DFT results

Compound	Space group	Method	Elastic Debye temperature [K]
Ti₅SiCN₃	Imm2, orthorhombic	PET-MAD-S 1.6 (machine-learned potential)	800.5
ordered Ga₀.₈Al₀.₂Sb	I4̄m2, tetragonal	DFT-PBEsol	260.9
Pd₂Ni₃GeSi₃	Amm2, orthorhombic	DFT-PBEsol	340.7
Nb-Rh-Ni compound NbRhNi₂	Pmmn, orthorhombic	DFT-PBEsol	446.5